Simulation summary

| crystal | space group | system | theory | remark | E_vac − E_F [eV] |
|---|---|---|---|---|---|
| TaIr₅ | No. 65 | (100) face, 5.8 Å film | HSE06 | - | 5.10 |
| MnAgZn | No. 129 | (110) face, 5.9 Å film | LDA | - | 4.79 |
| ZrPd2Cu | Pmmn | (001) surface, 9.7 Å film | HLE17 | - | 4.01 |
| Si5C3 | P3m1 | (11-20) surface, 7.9 Å film | HSE06 | - | 4.94 |
| PtV₂S₆ | - | titanium substituting for vanadium in a sheet, 1 in 6 | HSE06 | doubtful | 5.98 |
| B2 CaPd | - | (110) face, 7.4 Å film | HSE06 | - | 3.19 |
| Sc4PdZnGa2 | R-3m | (11-20) surface, 11.7 Å film | r²SCAN+D3(BJ)-ATM | - | 3.84 |
| Nb₂V₃Al | No. 194 | (10-10) face, 4.2 Å film | SG4 | - | 3.53 |
| SrSn₄ | No. 63 | (110) face, 4.6 Å film | r²SCAN+SOC | - | 3.49 |
| MgSc3Pd2 | - | (110) film, about 12 Å thick, with Cd for the outermost Mg | HSE06 | - | 3.51 |
| Ta₅W₃ | No. 123 | (110) face, 9.1 Å film | r2SCAN | - | 4.85 |
| InVO₄ | - | (001)-oriented slab, about 7 Å thick, with S for the outermost O | r2SCAN | doubtful | 5.35 |